Simulation summary

r2SCAN+rVV10 predicts that Li₃Lu₂As₃ in #166 has a formation energy of -1.25 eV per atom.